Calculated properties

| Crystal | Case | Theory | Remark | Result |
|---|---|---|---|---|
| the reaction Ni(EtCp)* → Ni(cyclo[C(CHCH3)CHCHCHCH])* + H* on Ni/Si-terminated NiSi(010) (axes b < a < c) | - | harmonic transition-state theory on rev-vdW-DF2 | this method missed its lab check on barriers; a bond is so stretched that an adsorbate may be little more than its pieces; the barrier may be too low, as DFT didn't follow the whole path | common logarithm of the rate constant of the back reaction in s⁻¹ per site, at 300 °C and unit coverages 4.5 |
| CH$_{3}$CH$_{2}$I* → CH$_{2}$CH$_{2}$I* + H* on Ru(0001) precovered with 2.9 CH$_{2}$CHCH$_{2}$/nm² | supercell area of 1.02 nm² | harmonic transition-state theory on optB88-vdW//rev-vdW-DF2 | the same calculation in rev-vdW-DF2 missed its lab check on clean surfaces' barriers; an adsorbed state may be short-lived | common logarithm of the rate constant of the back reaction in s⁻¹ per site, at 300 °C and unit coverages 9.6 |
| N$_{2}$O* → N$_{2}$* + O* on Mo(110) precovered with 10.7 CO/nm² | supercell area of 1.12 nm² | harmonic transition-state theory on optB88-vdW//rev-vdW-DF2 | the same calculation in rev-vdW-DF2 missed its lab check on clean surfaces' barriers; the layer rearranges into a higher form than its reference, and a lower one may exist | common logarithm of the rate constant of the back reaction in s⁻¹ per site, at 300 °C and unit coverages -10.1 |
| AlH(CH$_{3}$)$_{2}$Cl* → Al(CH$_{3}$)$_{2}$Cl* + H* on the Al-terminated NiAl(100) surface | - | harmonic transition-state theory on r²SCAN+rVV10//rev-vdW-DF2 | the same calculation in rev-vdW-DF2 missed its lab check on barriers | common logarithm of the rate constant of the back reaction in s⁻¹ per site, at 300 °C and unit coverages 5.9 |
| reaction Rh(EtCp)(cod)* + H* → Rh(cod)* + EtCpH* on Rh(100) | EtCpH: 1-ethylcyclopentadiene, cod: 1,5-cyclooctadiene | harmonic transition-state theory on optB88-vdW//rev-vdW-DF2 | the same calculation in rev-vdW-DF2 missed its lab check on barriers; the program warned about an electronic state; only an estimate, as no saddle converged | common logarithm of the rate constant of the back reaction in s⁻¹ per site, at 300 °C and unit coverages -9.9 |
| decomposition of surface-bound SiH$_{3}$Cl to surface-bound SiH$_{2}$Cl and H on Si-terminated MnP-type RhSi(011) (b < a < c) bearing a Cl precoverage of 8.8 per nm² | supercell area of 1.58 nm² | harmonic transition-state theory on RPBE//rev-vdW-DF2 | the layer rearranges into a higher form than its reference, and a lower one may exist; an adsorbed state may be short-lived | common logarithm of the rate constant of the back reaction in s⁻¹ per site, at 300 °C and unit coverages 3.2 |
| the reaction AlH2(Cp)* → AlH2* + (Cp)* on Al-terminated Ni2Al3(10-11) | - | harmonic transition-state theory on RPBE//rev-vdW-DF2 | an earlier saddle may be higher; no saddle was found on the path | common logarithm of the rate constant of the back reaction in s⁻¹ per site, at 300 °C and unit coverages 6.2; log10 of the reaction probability per gas-surface collision at 300 °C 0.0 |
| reaction Al(C2H5)(Cp)* → Al(Cp)* + C2H5* on Al/Ir-terminated IrAl(110) | - | harmonic transition-state theory on RPBE//rev-vdW-DF2 | the barrier may be far too high, as the top wasn't joined to the reactant; no saddle, as the path falls straight to the products | common logarithm of the rate constant of the back reaction in s⁻¹ per site, at 300 °C and unit coverages 2.8 |
| the reaction SiH3OC(CH3)(CHC(CH3)(O))* → SiH2OC(CH3)(CHC(CH3)(O))* + H* on Ir(100) | - | harmonic transition-state theory on rev-vdW-DF2 | this method missed its lab check on barriers; it probably has a faster way to split; the saddle is mainly another motion than the bond's breaking | common logarithm of the rate constant of the back reaction in s⁻¹ per site, at 300 °C and unit coverages -6.2; log10 of the reaction probability per gas-surface collision at 300 °C 0.0 |
| elementary step SiH$_{3}$SiH$_{2}$SiH$_{2}$* → SiH$_{2}$SiH$_{2}$* + SiH$_{3}$* on CoSi$_{2}$(110) with mixed Co/Si termination | - | harmonic transition-state theory on rev-vdW-DF2 | this method missed its lab check on barriers; the barrier may be far too high, as the path may not begin at the reactant's lowest pose; no saddle, as the path falls straight to the products | common logarithm of the rate constant of the back reaction in s⁻¹ per site, at 300 °C and unit coverages 1.4 |
| the reaction SiH2Cl2* → SiH2Cl* + Cl* on Si-terminated NbSi2(10-12) precovered with 7.8 CH3 per nm² | 1.53 nm² cell | harmonic transition-state theory on RPBE//rev-vdW-DF2 | the surface itself rearranges; the layer rearranges into a higher form than its reference, and a lower one may exist; may include a further rebuilding of the surface | common logarithm of the rate constant of the back reaction in s⁻¹ per site, at 300 °C and unit coverages 0.8 |
| reaction Ti(cyclo[CCHCHCHCH])(Cp)* → Ti(Cp)* + cyclo[CCHCHCHCH]* on Si/Ti-terminated C54-TiSi2(131) (axes a < b < c) | - | harmonic transition-state theory on optB88-vdW//rev-vdW-DF2 | the same calculation in rev-vdW-DF2 missed its lab check on barriers; the saddle has no imaginary mode on a rigid slab | common logarithm of the rate constant of the back reaction in s⁻¹ per site, at 300 °C and unit coverages 7.1 |
| reaction Al(CH3)3* → Al(CH3)2* + CH3* on Al-terminated RuAl(100) precovered with 1.9 dmbd per nm² | 1.61 nm² cell, dmbd: 2,3-dimethylbutadiene | harmonic transition-state theory on optB88-vdW//rev-vdW-DF2 | the same calculation in rev-vdW-DF2 missed its lab check on clean surfaces' barriers; the program warned about an electronic state | common logarithm of the rate constant of the back reaction in s⁻¹ per site, at 300 °C and unit coverages 2.2 |
| the reaction CH4* → CH3* + H* on Al/Co-terminated CoAl(110) precovered with 6.6 Al(CH3) per nm² | 0.91 nm² cell | harmonic transition-state theory on RPBE//rev-vdW-DF2 | the layer rearranges into a higher form than its reference, and a lower one may exist; the barrier may be too high, as the path starts above the reactants' lowest state | common logarithm of the rate constant of the back reaction in s⁻¹ per site, at 300 °C and unit coverages 8.1 |
| dissociation of adsorbed SiH$_{3}$Cl into SiH$_{3}$* and Cl* on Si-terminated MoSi$_{2}$(112) (tetragonal phase) bearing 2.4 (CH$_{3}$)$_{3}$CN per nm² | supercell area of 1.65 nm² | harmonic transition-state theory on RPBE//rev-vdW-DF2 | the barrier may be too low, as DFT didn't follow the whole path | common logarithm of the rate constant of the back reaction in s⁻¹ per site, at 300 °C and unit coverages -1.0; log10 of the reactive sticking coefficient at 300 °C, neglecting site blocking by the layer -18.3 |
| reaction Mo((CH3)3CNH)((CH3)3CN)N* + H* → Mo((CH3)3CN)N* + (CH3)3CNH2* on Mo/N-terminated β-Mo2N(001) | - | harmonic transition-state theory on r²SCAN+rVV10//rev-vdW-DF2 | the same calculation in rev-vdW-DF2 missed its lab check on barriers; the program warned about an electronic state; the barrier may be far too high, as the path may not begin at the reactant's lowest pose; only an estimate, as no saddle converged | common logarithm of the rate constant of the back reaction in s⁻¹ per site, at 300 °C and unit coverages 5.2 |
| ligand-dissociation step Pt(cyclo[C(CH$_{2}$)CHCHCHCH])* ⟶ Pt* + cyclo[C(CH$_{2}$)CHCHCHCH]* at the Pt(111) surface | - | harmonic transition-state theory on rev-vdW-DF2 | this method missed its lab check on barriers | common logarithm of the rate constant of the back reaction in s⁻¹ per site, at 300 °C and unit coverages 8.5 |